First-principles data

[binary-encounter-Bethe (BEB) theory on G0W0 levels//ωB97X-D3(BJ)] gaseous HCOF, name: formyl fluoride (remark: not checked against measurements): total electron-impact ionization cross section at 15 eV = 0.118 Å², total electron-impact ionization cross section at 20 eV = 0.713 Å², total electron-impact ionization cross section at 30 eV = 2.12 Å², total electron-impact ionization cross section at 50 eV = 3.65 Å², total electron-impact ionization cross section at 70 eV = 4.27 Å², total electron-impact ionization cross section at 100 eV = 4.52 Å²
[r2SCAN ΔSCF on r2SCAN+rVV10 geometries] ZnO(0001) (wurtzite, hydroxylated, 5.6 bridging OH/nm²), surface Zn atom (bonded to 4 O; 1.3 Å below the adsorbate-free surface's top heavy atom) beside intact adsorbed SiH4, θ = 0.92 nm⁻² (remark: its lab check passed, but had no case like this; the slab has an unscreened polarization field; the slab's own field lowers the top's lines by roughly 0.2 eV against the substrate's; its calibration, in a metal, may not carry over; at best metastable, as a reacted form is lower; a bond of the surface opens): Zn 2p3/2 BE (vs. E_vac of the adsorbate-free surface, one-point calibration to experiment) = 1024.48 eV
[r2SCAN ΔSCF] amorphous In-Ga mixed oxide with a molar In-to-Ga ratio of 3:1, O atom (neighbours Ga at 1.88 Å (which has 3 O), In at 2.20 Å (6 O), In at 2.20 Å (5 O), In at 2.26 Å (6 O); 3.41 Å from the defect) at an O vacancy holding one H (charge -1; as H on metal; the missing O was bonded to 3 In and 1 Ga; nearest metals Ga at 1.7 Å, In at 1.9 Å, In at 2.4 Å, In at 2.5 Å and In at 3.6 Å) (remark: not checked against measurements; a learned potential made the glass; it may ionize in a larger cell; metals trap two of the electrons, and in HSE06 such forms are almost never as stable as charge +1; without the cell's charged background, about 0.2 eV higher per unit of positive charge): O 1s core-level shift (CLS) from the mean O binding energy in the pristine film = 0.04 eV
[rev-vdW-DF2] pristine Mo(110), band of the symmetric Mo-C stretch of CH2 bonded to C and two Mo (mixed with the skeletal bend at CH2 bonded to C and three Mo; one mode per cell) at the reacting site after the step Et* → CH2=CH2* + H* (earlier: Et is adsorbed alone), slab model with a cell area of 1.1 nm² (remark: such values missed their lab check in r2SCAN+rVV10; the product may have lower forms): wave number (harmonic) = 478 cm-1
[r2SCAN+rVV10] a bilayer of SnSSe (S-Sn-Se from the bottom) on ZrS2 in AbC BcA stacking, sites lettered from the bottom, anions in capitals, strained to a common lattice (remark: not checked against measurements): ΔE relative to AbC AbC stacking = 14.11 meV per unit cell, interlayer separation measured between the facing planes of atoms = 3.103 Å, Δφ (electrostatic potential in vacuum, above minus below) = 257.2 mV, frequency of the shearing vibration between rigid layers = 14.5 cm-1, rigid-layer compressional mode frequency = 33.2 cm-1, areal density of electrons transferred from the bottom to the top layer = 1.27 ×10¹² cm⁻²
[r2SCAN on HSE06 geometries] magnesium monoxide (MgO), B_Mg-N_O, charge -1, spin 1/2, about Cs symmetry, nucleus: N with 1 B at 1.42 Å and 5 Mg at 2.09 to 2.21 Å, part of the defect, 1.42 Å from the atom with the most spin (remark: this charge is never the stable one): e²Qq/h (¹⁴N) = -1.03 MHz, Voronoi atomic spin population ρ = 0.044 electrons
[DFT-r2SCAN] zinc monoselenide (ZnSe), In_Zn-N_Se, charge 0, C3v symmetry, atom: the defect's N, with 3 Zn and 1 In as neighbours: Einstein frequency along the stiffest axis (all other atoms fixed) = 528 cm-1, Einstein wavenumber along the intermediate principal axis (all other atoms fixed) = 495 cm-1, Einstein wavenumber along the softest principal axis (all other atoms fixed) = 495 cm-1
[rev-vdW-DF2 on r2SCAN+rVV10 geometries] one S atom on free-standing monolayer h-BN with a vacancy cluster of one N and its three nearest neighbours (remark: barely checked against measurements): atomic binding energy at the strongest binding site (free-atom reference, exothermic positive) = 5.79 eV
[HSE06 on r2SCAN geometries] amorphous In-Zn mixed oxide with a molar In-to-Zn ratio of 1:3, Zn atom (bonded to 4 O; to 5 O without the defect; 3.90 Å from the defect) at interstitial H (charge -1; as a hydroxyl; nearest metals In at 2.4 Å, In at 2.5 Å, Zn at 2.6 Å, Zn at 2.8 Å and In at 3.0 Å) (remark: such values missed their lab check; a learned potential made the glass; it may ionize in a larger cell; metals trap two of the electrons, and in HSE06 such forms are almost never as stable as charge +1): ⁶⁷Zn quadrupolar coupling constant C_Q = 31.1 MHz
[ωB97X-D3(BJ)] the gas-phase reaction Hf(MeCp)2(CH3)2 + cyclo[OSiH2OSiH2] → Hf(OSiH2OSiH2(cyclo[C(CH3)CHCHCHCH]))(MeCp)(CH3)2, second reactant: a molecular model of a siloxane ring of two Si; surface modeled: silica: reaction entropy change ΔS at 298 K and a pressure of 1 bar = -124.7 J/(mol K), zero-point energy difference (products minus reactants) = -4.2 kJ mol⁻¹
[HSE06+D3(BJ)//r2SCAN+rVV10] a 2-atom W cluster on bare InP(110), lowest form found, including any reaction with the surface (remark: the same calculation in r2SCAN+rVV10 missed its lab check; an atom lies within the surface; the lowest form lies wholly beneath the top layer; it reacts with the surface, and a lower structure may well be missing): energy per atom to break the cluster up completely into isolated adatoms on the surface = 0.57 eV
[DFT-r2SCAN] a-InGaZnO (In:Ga:Zn = 2:1:1), In atom (bonded to 6 O; 3.05 Å from the defect) at interstitial H (charge -1; as a hydroxyl; nearest metals Ga at 2.2 Å, Zn at 2.3 Å, In at 2.4 Å, In at 3.0 Å and In at 3.0 Å) (remark: not checked against measurements; a learned potential made the glass; it may ionize in a larger cell; metals trap two of the electrons, and in HSE06 such forms are almost never as stable as charge +1; without the cell's charged background, about 0.2 eV higher per unit of positive charge; with the core hole its sign may differ): initial-state contribution to the In 1s binding energy shift from the average over In atoms in the defect-free film = -0.39 eV, defect-induced initial-state shift in the In 1s binding energy of the same atom = 0.24 eV
[optB88-vdW//rev-vdW-DF2] the reaction SiH3SiH2SiH2* → SiH3SiH2* + SiH2* on Si-terminated Mo5Si3(110) (remark: not checked against measurements; a bond is so stretched that an adsorbate may be little more than its pieces): reaction energy relative to isolated adsorbed species, without coadsorbate interactions = -0.53 eV
[r2SCAN ΔSCF on r2SCAN+rVV10 geometries] surface-hydroxylated m-ZrO2(-111) (4.5 OH_br/nm²), surface Zr atom (bonded to 6 O; 1.9 Å below the adsorbate-free surface's top heavy atom) beside the adsorbed product of the step O-H* + (O)2Zr(NMe2)2* → (O)3Zr(NMe2)* + HNMe2 (earlier: Zr(NMe2)4 binds at O-H and loses NMe2 as HNMe2, then the grafted group loses NMe2 as HNMe2 to another O-H), θ = 0.75 nm⁻² (remark: its lab check passed, but had no case like this; its calibration, in a metal, may not carry over; the product may have lower forms; less sure for a transition metal in a compound): Zr 3d5/2 BE (vs. E_vac of the adsorbate-free surface, one-point calibration to experiment) = 186.04 eV
[optB86b-vdW on r2SCAN geometries] cobalt disilicide (CoSi2) (Fm-3m, No. 225), point defect K_Co, Δμi ≤ 0 and vacancy E_f ≥ 0 as the only bounds on the rich limits, no limits from other compounds (remark: not checked against measurements): defect formation energy of dissolved K, Co-rich chemical potentials, bulk K reference = 6.55 eV, defect formation energy of dissolved K, Si-rich chemical potentials, bulk K reference = 5.21 eV
[HISS] interstitial H near the pseudomorphic In0.5Ga0.5As/InP(001) interface, 3.1 Å into the In0.5Ga0.5As from interface 1, bonded to 1 As at charge +1, bonded to 1 Ga at charge -1, Fermi level at the VBM of In0.5Ga0.5As, against H2 molecules (remark: one site in one model; its depth differs with its charge; not checked against measurements): formation energy (q = -1) = 2.40 eV
[PBEsol at r2SCAN's lattice] ferroelectric orthorhombic hafnium(IV) oxide, C_O-v_O, charge -4, at a 3-fold site of O, C1 symmetry, local vibrational mode: the only one, mainly a stretch of Hf-C (remark: its lab check passed, but had no case like this): wave number within the harmonic approximation = 829 cm-1
[G0W0@ωB97X-D3(BJ)//ωB97X-D3(BJ)] gaseous TaBr4, name: tantalum tetrabromide (remark: not checked against measurements): binding energy of the occupied level numbered 1 from the HOMO, degenerate sets counted once = 7.2 eV, binding energy of the occupied level numbered 2 from the HOMO, degenerate sets counted once = 10.9 eV, binding energy of the occupied level numbered 3 from the HOMO, degenerate sets counted once = 11.8 eV, binding energy of the occupied level numbered 4 from the HOMO, degenerate sets counted once = 11.9 eV, binding energy of the occupied level numbered 5 from the HOMO, degenerate sets counted once = 12.4 eV, binding energy of the occupied level numbered 6 from the HOMO, degenerate sets counted once = 12.4 eV
[rev-vdW-DF2//r2SCAN+rVV10] BCl3 on the α-Al2O3(0001) facet, hydroxylated with 5.1 terminal and 5.1 bridging OH per nm², coverage 0.73 per nm², reacted: split into BCl2 (on O) and Cl (on Al), 1 B-Cl bond opened (remark: not checked against measurements; other products may be lower): adsorption energy with surface reaction, referenced to the gas-phase molecule (exothermic negative) = -2.02 eV
[r2SCAN+rVV10] OH-terminated 4H-SiC(0001) (one OH per surface Si atom), N atom (in C6H18N3Ti; bonded to 2 C and Ti; one of 3 alike) of the adsorbed product of the step O-H* + Ti(NMe2)4 → O-Ti(NMe2)3* + HNMe2, θ = 1.02 nm⁻² (remark: an idealized termination; the product may have lower forms): d(N–C) = 1.45 Å, d(N–Ti) = 1.92 Å, vertical position with respect to the top non-H surface atom prior to adsorption = 2.6 Å
[DFT-r2SCAN] amorphous Ga-Zn mixed oxide with a molar Ga-to-Zn ratio of 1:2, O atom (bonded to 1 Ga and 2 Zn; 3.36 Å from the defect) at an O vacancy (charge +2; the missing O was bonded to 1 Ga and 3 Zn; nearest metals Ga at 2.1 Å, Zn at 2.3 Å, Zn at 2.4 Å, Zn at 2.5 Å and Zn at 3.2 Å) (remark: such values missed their lab check; a learned potential made the glass): NQCC C_Q for ¹⁷O = 4.71 MHz, quadrupolar asymmetry parameter ηQ = 0.29
[r2SCAN-D4/SMD//B3LYP-D4] aqueous oxidation of the Si-As bond of SiF3-AsH2 (a cluster model of arsenic-doped silicon) by HO2⁻, extra explicit H2O: 3, etchant: 1 mol/L, reaction type: multistep oxidation (remark: this method missed its lab check; the change with temperature is unreliable): common logarithm of the transition-state theory (TST) rate per bond per second in 1 molar etchant at 80 °C = 8.2
[ωB97M(2) with measured sublimation enthalpies] reaction Pt(acac)2(g) + 23 O3(g) → Pt(s) + 10 CO2(g) + 23 O2(g) + 7 H2O(g), acac: acetylacetonate (remark: the same calculation in ωB97M-V missed its lab check): ΔH_rxn(298 K) = -93.56 eV
[TASK] N_O near the a-Al2O3/a-InGa3Zn2O8 interface, 1.2 Å from interface 1 in a-Al2O3, coordinated by 2 Al and 1 Ga (remark: one site in one model; not converged with the cell's size; the same calculation in HSE06 missed its lab check): defect effective U parameter centered on charge state +1 = 0.08 eV, defect effective U parameter centered on charge state 0 = 0.37 eV
[DFT-r2SCAN] a-InGaZnO (In:Ga:Zn = 2:3:1), O atom (bonded to 2 In, 1 Ga and 1 Zn at 1.89 to 2.27 Å), defect-free, melt-quenched sample 6 (remark: such values missed their lab check; a learned potential made the glass): NQCC C_Q for ¹⁷O = -3.15 MHz, quadrupolar asymmetry parameter ηQ = 0.50
[DFT-HSE06] HfZrO4 (Pc), Al on Hf's site next to Ti on Hf's site, polar orthorhombic phase, Hf and Zr in alternate (001) planes, charge 0, spin 1/2, about C1 symmetry, nucleus: Hf with 7 O at 2.05 to 2.30 Å, 3.61 Å from the atom with the most spin (remark: a lower, rearranged state exists): Voronoi atomic spin population ρ = 0.000 electrons
[transition-state theory on PBEsol] a single Ru adatom at a close-packed step of Nb(110) (remark: the same calculation in r2SCAN+rVV10 missed its lab check on barriers; the adatom is metastable, as it's lower once it enters or rearranges the surface): Γ_edge per path for hops along the step foot at 25 °C = 47000 s⁻¹, Γ_edge per path for hops along the step foot at 100 °C = 1.6e+06 s⁻¹, Γ_edge per path for hops along the step foot at 250 °C = 8.9e+07 s⁻¹, Γ_edge per path for hops along the step foot at 400 °C = 8.3e+08 s⁻¹
[ωB97M-V/C-PCM//B3LYP-D4] aqueous oxidation of the Ge-Ge bond of GeH3-GeH3 (a cluster model of germanium) by H2SO5, one-step oxidation mechanism, with 3 additional explicit waters, etchant as a preformed complex at 1 M (remark: this method missed its lab check; probably too high, as this functional overestimates saddles with a long O-O bond): ΔG‡ relative to separated reactants for 2 Ge-O bonds forming, Ge-Ge bond breaking, O-O bond breaking and 2 H transfers, 25 °C = 167.3 kJ mol⁻¹
[LC-ωPBE-D3(BJ)/SMD//B3LYP-D4] aqueous cleavage of the Si-H bond of SiF3-H by F⁻ with NH4⁺, 1 M pre-complexed etchant, +3 explicit H2O, associative route (remark: this method missed its lab check): activation free energy at 25 °C (largest rise from the reactants or any earlier minimum) = 61.7 kJ mol⁻¹, base-10 logarithm of the per-bond Eyring rate in s⁻¹ at 25 °C and a pre-associated etchant concentration of 1 mol L⁻¹ = 2.0
[DFT-r2SCAN] a-InGaZnO (In:Ga:Zn = 1:1:2), O atom (bonded to 2 In, 1 Ga and 1 Zn; 3.59 Å from the defect) at interstitial H (charge -1; as a hydroxyl; nearest metals Zn at 2.5 Å, Zn at 2.6 Å, Zn at 2.6 Å, Zn at 2.6 Å and In at 2.7 Å) (remark: not checked against measurements; a learned potential made the glass; it may ionize in a larger cell; metals trap two of the electrons, and in HSE06 such forms are almost never as stable as charge +1; includes a lasting rearrangement of the glass; without the cell's charged background, about 0.2 eV higher per unit of positive charge; with the core hole its sign may differ): initial-state contribution to the O 1s binding energy shift from the average over O atoms in the defect-free film = -0.17 eV, defect-induced initial-state shift in the O 1s binding energy of the same atom = 0.09 eV
[HSE06-D3(BJ)//r2SCAN+rVV10] Si0.5Ge0.5(100), with OH on each dimer's Si and H on its Ge, on alternate sides of the row, etch step (*GeH)(*Si)2Si(OH) + HF(g) + HF(g) → (*Si)2SiF(OH) + *GeH2 + HF(g) (HF breaking the Si-Ge dimer bond, with a second HF as the proton's relay), at the Si that starts bonded to O at 1.66, Si at 2.35, Si at 2.36 and Ge at 2.47 Å, whose 2.47 Å bond breaks, 1.22 nm² cell (remark: r2SCAN+rVV10 missed its lab check on barriers; a higher saddle may lie on the way; one random arrangement of the alloy): E_act (adsorbed reactants → TS) = 1.73 eV, energy of the transition state with respect to the infinitely separated reactants = 0.41 eV, reverse activation barrier with respect to the adsorbed final state = 2.13 eV
[binary-encounter-Bethe (BEB) theory on G0W0 levels//ωB97X-D3(BJ)] gaseous SiF(NH2)3, name: triaminofluorosilane (remark: not checked against measurements): Maxwellian electron-impact ionization rate coefficient at Te = 2 eV = 2.6e-16 m³/s, Maxwellian electron-impact ionization rate coefficient at Te = 3 eV = 2.1e-15 m³/s, Maxwellian electron-impact ionization rate coefficient at Te = 5 eV = 1.4e-14 m³/s, Maxwellian electron-impact ionization rate coefficient at Te = 10 eV = 7.6e-14 m³/s